compound, space group, functional, result
CsTcBr3, P63/mmc, r2SCAN+rVV10, volume 29.0 Å³/atom
BP2W3, #43, DFT (PBE), energy of formation -0.32 eV/atom